Simulation summary

We ran PBEsol on HSE06 geometries on the mean line of the regular In atoms inside the InP in a stack of Al2O3/InP(001) stack (In-terminated substrate) (remark: one small model of the interface) and found that its standard deviation over atoms of the initial-state In 3d shift is 0.05 eV.
When solid-phase Ru(C5H5)2 (molecular crystal, space group Pnma, 4 formula units per primitive cell) is calculated with rev-vdW-DF2 (remark: this method missed its lab check on differences between like compounds), the change in zero-point energy on sublimation is -4.1 kJ/mol.
When a P_O center in monoclinic HfO2 (on the 4e site with 3 Hf + 1 O neighbours at a mean 2.19 Å, with the pure elements as reservoirs) is calculated with r2SCAN with HSE06 band edges (remark: not checked against measurements), the formation energy with Fermi level in mid gap is 7.93 eV and the most stable charge with Fermi level in mid gap is 1 e.
When tmm ligand loss from Ru(tmm)(CO)2* to give Ru(CO)2* and tmm* on Ru(10-11) (tmm: trimethylenemethane) is calculated with rev-vdW-DF2 (remark: this method missed its lab check), the activation barrier from the adsorbed reactant is 0.77 eV.
We ran G0W0 from r2SCAN + r2SCAN+rVV10 relaxation energies on an As_N center in hexagonal BN (remark: may be too deep; the host's gap may be too narrow; not converged with the cell's size; not checked against measurements) and found that its transition level above valence band (0/-1) is 5.46 eV.
When the gas-phase dissociation AlH(nBu) → AlH + nBu is calculated with PBE0-D3(BJ)//ωB97X-D3(BJ) (remark: not checked against measurements), the bond dissociation energy at 0 K is 1.88 eV.
When CaTiO3 in its perovskite form ((110) film at +2% biaxial strain, space group Pna21, pseudocubic axes a ≤ b, single domain at 0 K and fixed strain) is calculated with PBEsol (remark: the same calculation in r2SCAN+rVV10 missed its lab check; the cell is polar, so this may be a frozen ferroelectric's response; r2SCAN+rVV10 overestimates undoped CaTiO3's permittivity), the permittivity between fields of ±1 MV/cm (normal to the film) is 186, the polarization induced by 1 MV/cm (normal to the film) is 16.41 μC/cm² and the energy density stored at 1 MV/cm (normal to the film) is 7.14 J/cm³.
We ran ωB97M-V/SMD//B3LYP-D4 on the reaction in which peracetic acid oxidizes the Si–Ge bond of the SiGe model cluster Si(GeH3)(OH)2–GeH3 in water (3 further explicit waters, etchant at 1 mol/L, multistep oxidation) (remark: this method missed its lab check; the change with temperature is unreliable; ωB97M-V's barriers for Ge and SiGe are far above those from measured etch rates) and found that its Gibbs energy barrier at 80 °C (largest rise from the reactants or any minimum reached first) is 85.7 kJ/mol and its log10 of the Eyring rate per bond in s⁻¹ (80 °C, 1 mol/L of etchant) is 0.2.